| crystal | space group | case | theory | remark | result |
|---|---|---|---|---|---|
| Be2Si2P3As | C2 | - | GGA-PBEsol | - | theoretical band gap 0.84 eV |
| Sr3InO | Pm-3m | - | HSE | - | density of states within about 0.2 eV of the Fermi level 0.409 states/eV per atom |
| AuAgZn2 | Fm-3m | on the lattice of ScAgZn2 | HSEsol+SOC | - | density of states within about 0.2 eV of the Fermi level 0.215 states/eV per atom; mean Fermi velocity 15.88 10⁵ m/s |
| Sc2In2AlN5 | R-3m | - | GGA-PBEsol | without LO-TO splitting | highest zone-center phonon frequency 660 cm-1 |
| SrTiF5 | C2/c | - | SevenNet-0+D3(BJ) (machine-learned potential) | - | volume 16.6 Å³/atom |
| Al2AsSb | R3m | +3% uniaxial strain along [0001] | HSE | - | theoretical smallest direct gap 1.019 eV |
| KGaTe2 | I4/mcm | - | MS-PBEl | doubtful: it includes the strain energy of another functional's geometry | formation energy -0.72 eV/atom |
| MgHg2Zn3S6 | P3m1 | - | r²SCAN | - | hole mass (harmonic mean over directions) 0.505 m_e |
| Ti6N | P-31m | - | PET-OMAD-S (machine-learned potential) | - | formation energy -0.61 eV/atom |
| Cs2KRhF6 | Fm-3m | - | GGA-PBEsol | - | volume 18.3 Å³/atom |
| InGa2AlP3Sb | Cm | - | GGA-PBEsol | - | theoretical band gap 0.41 eV |
| PdNiGe | P4/nmm | +1% uniaxial strain along [001], other dimensions held | DFT-LDA | - | density of states within about 0.2 eV of the Fermi level 0.164 states/eV per atom; energy relative to the unstrained cell 1.295 meV/atom; uniaxial stress, positive in tension 3.260 GPa |
| Cd3Mg2SeTe4 | R3m | - | r²SCAN | - | mean electron effective mass 0.16 m_e |
| CoSi (cobalt monosilicide) | Pnma | +0.5% uniaxial strain along [010] | OFR2 | - | density of states within about 0.2 eV of the Fermi level 0.540 states/eV per atom; energy relative to the unstrained cell 0.101 meV/atom; uniaxial stress, positive in tension 0.706 GPa |
| TiAuGa | F-43m | -3.6% biaxial strain in the (001) plane | TPSSh | - | theoretical band gap 0.87 eV |
| Pb3SnS2Se2 | Cmmm | at 4 GPa | DFT-LDA | - | lowest optical phonon at the zone centre (negative if imaginary) 23.32 cm⁻¹ |